Calculated properties

optB88-vdW gives sulvanite-type Cu3TaSe4 (space group P-43m) (+2.4% uniaxial strain along [111]) a hole effective mass mh* harmonically averaged over directions of 0.658 m_e, an E_strain of 1.801 meV per atom and a uniaxial stress (tension positive) of 1.119 GPa.
rSCAN gives huntite-type LaFe3B4O12 (remark: not the ground state; doubtful) a me* of 7.80 m_e.